## Nb2W2Mo [Fmm2], (1 1 0) slab, 6.5 Å film
HISS results
density of states within about 0.2 eV of the Fermi energy: 0.711 states/eV per atom

## ZrCuGeAs [P4/nmm]
DFT-r2SCAN results
density of states within about 0.4 eV of the Fermi energy: 0.158 states/eV per atom